We ran DFT (PBEsol) on SbGaO2Se (P4mm) (-0.75% biaxial strain in the (001) plane) and found that its strong optical absorption onset E_onset at 10 μm⁻¹ is 2.172 eV, its reflectance (589 nm) is 34.49 %, its refractive index at 589 nm is 3.799, its k (589 nm) is 0.408, its refractive index at 193 nm is 1.652 and its k (193 nm) is 2.064. When VO (rock-salt, Fm-3m) is measured, the density is 5.758 g/cm³ (287 K). We ran DFT (r2SCAN) on VO (R-3m) (started as R-3m) and found that its lattice parameter along the a axis is 2.643 Å, its theoretical density is 6.386 g/cc, its mean distance to the closest neighbouring atom is 2.097 Å and its shortest V nearest-neighbor distance is 2.097 Å. When monoclinic Li2PbSnS2Se2 (P2, #3) (-1.5% equibiaxial strain in (001)) is calculated with hybrid DFT (HSE06), the calculated smallest direct gap is 2.673 eV, the strain energy is 1.504 meV atom⁻¹ and the ⟨σ_∥⟩ (tension positive) is -0.148 GPa. We ran SevenNet-l3i5 (machine-learned potential) on Cu2RhAl3 (P4/mmm) and found that its formation energy is -0.5 eV atom⁻¹. We ran DFT (PBEsol) on tetragonal KNaCdSnS4 (I-4, #82) (sheared by +1.5% between the [100] and [001] axes) and found that its m_e* is 0.28 m_0. When monoclinic MgBeZn4S6 (Cm, #8) (under uniaxial strain of +2% in the [100] direction) is calculated with DFT (r2SCAN), the direction-averaged hole mass m_h (harmonic mean) is 0.618 m_0, the strain energy is 2.188 meV atom⁻¹ and the uniaxial tensile stress (negative in compression) is 1.904 GPa. We ran DFT (PBEsol) on trigonal Ge3Si2C (P3m1, #156) (under an applied pressure of 2 GPa) and found that its electronic density of states near the Fermi level (within about 0.4 eV) is 0.161 states/eV per atom. When rhombohedral CaYPTe (R3m, #160) is calculated with DFT (r2SCAN) (remark: without LO-TO splitting), the highest-frequency Γ mode without LO–TO splitting is 255 cm⁻¹. When Ge2H12B2N2 (P21/c) is calculated with rVV10 (remark: doubtful), the direction-averaged hole mass m_h (harmonic mean) is 1.573 m_0. We ran r2SCAN+D3(BJ) on trigonal NbW3S7Te (P3m1, #156) and found that its electronic density of states near the Fermi level (within about 0.4 eV) is 0.212 states/eV per atom. We ran AM05 on rhombohedral RbIn2TiCl6 (R3, #146) and found that its electronic density of states near the Fermi level (within about 0.2 eV) is 0.685 states/eV per atom, its spin polarization ratio near the Fermi energy is 100 % and its largest local magnetic moment (spin contribution) is 0.957 Bohr magnetons. We ran optPBE-vdW on orthorhombic Au7AgCuSn3 (Imm2, #44) (remark: doubtful: it includes the strain energy of another functional's geometry) and found that its formation energy is 0.0 eV atom⁻¹.